Computed values

Compound & Space group & System & Functional & Result \\
\hline
D019 Mn3Ge & - & +1.5% axial strain in the [0001] direction & MACE-MPA-0 (machine-learned potential) & ΔE vs. the undeformed cell 1.801 meV/atom; σ (uniaxial, tension positive) 3.203 GPa \\
Mn5Fe3 & Cmmm, No. 65 & - & MEAM (force field) & frequency of the lowest Γ-point optical mode (negative values denote imaginary frequencies) 82.79 cm-1 \\
CoCuP & F-43m, No. 216 & in the unit cell of CoCuAs & PET-OMat-S (machine-learned potential) & polycrystalline longitudinal elastic wave velocity vl 4.452 km/s; polycrystalline transverse sound velocity 2.539 km/s; Debye temperature from elastic constants 347.2 K \\
MnB4 & Immm & +1.5% biaxial strain in the (001) plane, other dimensions held & r²SCAN & mean density of states in a window of roughly ±0.2 eV centred on EF 0.099 states/eV per atom; DOS spin polarization near EF -23.02 %; maximum local spin moment 0.727 Bohr magnetons \\